Calculations on a neutral P-on-As antisite defect (site 4 of 4) in In7PAs4Sb2 (P1) (28-site supercell, all Δμ = 0 relative to the elemental phases) with DFT (r2SCAN) yield an E_f of 0.11 eV.
Calculations on a neutral Zn vacancy (site 1 of 3) in SrMg2Zn9 (C2/m) (36-site supercell, all Δμ = 0 relative to the elemental phases) with DFT-PBEsol yield an E_f of 0.57 eV.
Calculations on a neutral Si-on-In antisite defect in Ca3CuIn3Si2 (P31m) (27-site supercell, all Δμ = 0 relative to the elemental phases) with MACE-MPA-0 (machine-learned potential) yield an E_f of 0.42 eV.
Calculations on a neutral native S interstitial in PbCd5S6 (Pm) (24-site supercell, all Δμ = 0 relative to the elemental phases) with PET-OMat-S (machine-learned potential) yield an E_f of 2.11 eV.